Calculated properties

| crystal | symmetry | case | expt. | functional | remark | result |
|---|---|---|---|---|---|---|
| Ba2BiNbO6(010) slab | C2/m | slab thickness = 9.0 Å | - | LDA | - | electron affinity 3.47 eV |
| YTiPt | P-62m | - | - | SevenNet-l3i5 (machine-learned potential) | - | average volume per atom 20.7 Å3/atom |
| TaRh6Pt5 | Cmmm | neutral Ta_{Pt} (site 2 of 3), supercell size: 36 atoms, reference: pure elements | - | HSE06 | doubtful: it includes the strain energy of another functional's geometry | E_form -1.76 eV |
| Ti2CN | P3m1 | Sn_{Ti} (site 1 of 6), 1 of 24 replaced | - | r2SCAN+SOC | - | mean density of states in a window of roughly ±0.4 eV centred on E_F 0.311 states/eV per atom |
| La2Cu2O5(100) slab | C2/m | slab thickness = 12.2 Å | - | OFR2 | doubtful: it includes the strain energy of another functional's geometry | E_surf 0.62 J/m^2 |
| ordered Mg0.25Zn0.75Cu | P4/mmm | neutral V_{Zn} (site 3 of 3), supercell size: 32 atoms, reference: pure elements | - | vdW-DF-cx | doubtful: it includes the strain energy of another functional's geometry | E_form 2.00 eV |
| CaV2O5 | Pmmn | In substituting for Ca, 1 in 4 | - | PBEsol | - | lattice parameter a 3.599 angstrom; length of lattice vector b 11.25 angstrom; c lattice constant 4.904 angstrom; average nearest-neighbor distance at the 8-coordinate dopant site 2.639 angstrom; relative change in volume per atom 1.470 % |
| CdF2 | P42/mnm | (110) surface, 7.2 Å film | CdF2 (fluorite, Fm-3m): electron affinity = 4 eV (single crystal, photoemission yield) | HSEsol+SOC | - | electron affinity 4.98 eV |
| Mg5Pt6In(001) slab | Immm | slab thickness = 18.8 Å | - | LDA | - | work function φ 4.12 eV |
| Fe3Co2Pt | P-3m1 | - | - | SevenNet-l3i5 (machine-learned potential) | - | C44 7.21 GPa; ν_H 0.416; v_L (polycrystal) 5.110 km s⁻¹; speed of sound (shear waves, polycrystal) 1.941 km s⁻¹; Debye temperature derived from elastic moduli 285.3 K |
| ordered AlP0.4As0.4Sb0.2 | Cm | Te_{P} (site 1 of 2), 1 of 10 replaced | - | optB86b-vdW | doubtful: it includes the strain energy of another functional's geometry | substitutional energy 1.39 eV |
| La2ScTiO6(010) slab | P21/c | slab thickness = 8.5 Å | - | r2SCAN | - | valence band maximum below the vacuum level 2.87 eV |
| CuCoAs | P4/nmm | - | - | PBEsol+DMFT | - | long-time d-shell moment in the paramagnet (maximum over sites) 0.249 μB; maximum equal-time d-shell moment 1.407 μB |
| Ti3WNi2(110) slab | P4/mmm | slab thickness = 8.7 Å | - | HSE06 | - | work function φ 4.38 eV |
| Cd4S3Te | Cm | - | - | evGW0@r2SCAN | - | strong-absorption edge at α = 10 × 10⁴ cm⁻¹ 3.273 eV; spectral reflectance at 589 nm 19.60 %; refractive index at 589 nm 2.583; extinction coefficient κ (λ = 589 nm) 0.114; refractive index at 193 nm 2.364; extinction coefficient κ (λ = 193 nm) 1.922 |
| V3As2 | P4/m | Bi_{As} (8-fold site), 1 of 16 replaced | - | PBEsol | - | substitutional energy 2.23 eV |
| YScTa2Ir4Sb4 | Pm | - | - | HSE06 | - | mean interatomic distance between antimony and its 4 nearest neighbouring atoms 2.725 angstrom |
| SnSi3C(11-20) slab | R3m | slab thickness = 5.5 Å | - | PBEsol | - | mean density of states in a window of roughly ±0.2 eV centred on E_F 0.251 states/eV per atom |
| Rh3Bi2S2 | I213 | P_{S}, 1 of 8 replaced | - | optB88-vdW | - | mean density of states in a window of roughly ±0.4 eV centred on E_F 0.516 states/eV per atom |
| Fr2MgF4 | I4/mmm | (100) surface, 8.4 Å film | - | HISS | - | calculated band gap E_g 7.09 eV |
| Y2ZrInO | P4/mmm | neutral V_{Zr}, 30 atoms per supercell | - | r2SCAN | - | mean density of states in a window of roughly ±0.4 eV centred on E_F 0.634 states/eV per atom |
| BaZrN2 | - | (100) film, about 10 Å thick | - | sX-LDA | - | valence band maximum below the vacuum level 3.22 eV |
| TaWCr2 | Fm-3m | vanadium substitutional on Cr, 1 of 16 replaced | - | r2SCAN | - | substitutional energy -0.26 eV |
| BaMg2FeH8(10-10) slab | P-3m1 | slab thickness = 3.9 Å | - | HSE06 | - | extent of the slab's atomic coordinates along the surface normal 2.639 angstrom; minimum interatomic distance 1.593 angstrom |
| Nb3S4 | P-3m1 | Sb_{Nb} (site 1 of 2), 1 of 12 replaced | - | optB88-vdW | doubtful: it includes the strain energy of another functional's geometry | substitutional energy 4.62 eV |
| ScPdP(001) slab | Pnma | slab thickness = 14.9 Å | - | PBEsol | - | work function φ 3.18 eV |
| BaTl2W2O8 | R-3m | - | - | HSE06 | doubtful: two programs disagree under PBEsol | formation enthalpy -2.09 eV/atom |
| Fr2TeS2(110) slab | Cmc21 | slab thickness = 6.4 Å | - | TASK | - | calculated smallest valence-to-conduction band gap at the same k-point 2.671 eV |
| C15 TaV2 | - | Mn_{Ta}, 1 of 8 replaced | - | PBEsol | - | mean density of states in a window of roughly ±0.4 eV centred on E_F 1.180 states/eV per atom; net spin magnetization integrated over the cell 0.008 μB; highest spin magnetic moment among all atomic sites 1.447 μB |
| Cd3AsI3 | Pm | neutral He_{i}, 28 atoms per supercell | - | r2SCAN+rVV10 | - | calculated largest gap near E_F 1.391 eV; calculated highest occupied to lowest unoccupied eigenvalue gap 1.391 eV |
| Cu2AlTeSe2 | Cmc21 | - | - | r2SCAN+D3(BJ) | - | calculated band gap E_g 0.00 eV |
| Cr2AgS4 | C2/m | - | - | HSE06 | - | mean density of states in a window of roughly ±0.2 eV centred on E_F 0.261 states/eV per atom; spin polarization ratio near the Fermi energy 62.53 %; highest spin magnetic moment among all atomic sites 2.838 μB |